Simulation summary

The reaction Cl* + H* → HCl(g) (recombinative desorption) at neighbouring atoms of two dimers in one row (Si-Cl and Si-H) on otherwise adsorbate-free Si(001)-2×1 at +1.5% in-plane strain (2.44 nm² surface cell) was studied in r2SCAN+rVV10 (remark: this method missed its lab check on barriers; no saddle was found), where its reaction barrier equals 2.87 eV.
Within DFT (r2SCAN), an O atom (bonded to 1 In, 1 Ga and 1 Zn; 3.77 Å from the defect) at interstitial H (charge -1; as a hydroxyl; nearest metals Zn at 2.4 Å, Ga at 2.4 Å, Ga at 2.5 Å, Ga at 2.6 Å and In at 2.7 Å) in amorphous InGaZnO4 of low density (5.53 g/cm³) (remark: not checked against measurements; a learned potential made the glass; metals trap two of the electrons, and in HSE06 such forms are almost never as stable as charge +1; includes a lasting rearrangement of the glass; without the cell's charged background, about 0.2 eV higher per unit of positive charge; with the core hole its sign may differ) is found to have an initial-state oxygen 1s core-electron binding energy minus its mean value in the film without defects of 0.07 eV and an initial-state O 1s core-level shift (CLS) from the same atom's binding energy in the pristine structure of -0.06 eV.
O_i in a-In-Ga-Zn-O (In:Ga:Zn = 1:3:6) (at a site where it rests at charge 0 as a peroxide ion, with O bonded to Ga at 1.93 Å, Ga at 1.95 Å, and O bonded to Zn at 1.97 Å, Zn at 2.05 Å, Fermi level at the conduction band minimum, against ½O2) was studied in HISS (remark: a learned potential made the glass; not checked against measurements, and a related check on crystals missed; one site in one model), where its energy of formation for charge state 0 equals 0.99 eV and its energy of formation for charge state -2 equals -2.32 eV.
Within r2SCAN+rVV10, wurtzite Al₀.₆₇Sc₀.₃₃N alloyed with B at 8.33% of the cation sites ((0001) film, εxx = εyy = +3%, single SQS cell (Al₂₈Sc₁₆B₄N₄₈)) is found to have an average effective coordination number of N of 3.2 and a mean bond length around N of 1.866 angstrom.
Within HSE06 on r2SCAN+rVV10 geometries, polar orthorhombic (Pca21) ZrO2 with Y on 6.25% of the cation sites and compensating vacancies on 1.56% of the O sites ((111) film at 0% biaxial strain, one quasi-random Zr30Y2O63 cell, uniform polarization reversal with oxygen crossing the cation planes, through Pbcm) is found to have a computed E_gap (at the transition state) of 4.72 eV.
HfCl4 adsorbed on a full inhibitor layer of butanethiol (bound by BuSH → C4H9S* + ½ H2; 5.7 per nm²) on bare Ru(0001) (1.57 nm² cell, gas at 10 Pa) was studied in transition-state theory on optB88-vdW//r2SCAN+rVV10 (remark: not checked against measurements; with estimated vibrations), where its log10 of the fractional coverage of physisorbed or chemisorbed intact molecules in equilibrium with the gas at 250 °C, not counting reactions equals -8.9.
Within PBE0-D3(BJ), the gas-phase reaction Sn(allyl)Me3 → SnMe3 + allyl is found to have a shortest Sn-C bond length to the leaving ligand in the reactant of 2.177 angstrom, a maximum Sn-C distance to the leaving ligand in the reactant of 3.886 angstrom, a Wiberg-Mayer bond order to the leaving group (total) of 0.84, a relaxed bond force constant k_relaxed for the bond that dissociates of 188 N/m, an atoms-in-molecules (AIM) charge on the leaving ligand in the reactant of -0.42 e and an electronic dissociation energy with fragments kept at their geometries in the reactant of 288 kJ/mol.
gaseous [VEt4]2 was studied in ωB97M-V//PBE0-D3(BJ) (remark: spin-contaminated; a ground state's spin is unsure; a species has a lower, rearranged form), where its energy of the triplet relative to the singlet equals 0.1 kJ/mol.